DFT results

Q: What does PBE0 give for CuAu-ordered GaAs0.5P0.5 (P-4m2, no. 115) (using the Al2AsP cell parameters)?
A: The calculated Eg (direct) is 2.426 eV.
When GaAs0.5P0.5 (alloy, F-43m) is measured, the smallest direct gap is 2.04 eV (polycrystal, 1e+17 carriers per cm³, 300 K, electroreflectance).

Task: estimate the LDA result for Mg2ZnSTe2 (P3m1).
Answer: calculated Eg (direct) 0.350 eV

Q: What does HSE06 give for ordered AlTe0.5Se0.5 (R3m, no. 160)?
A: The calculated Eg (direct) is 2.035 eV.

Task: estimate the r2SCAN+rVV10 result for ordered Hf0.5Zr0.5S2 (P-3m1, no. 164) (+1.5% isotropic strain within the (0001) plane).
Answer: calculated Eg (direct) 1.715 eV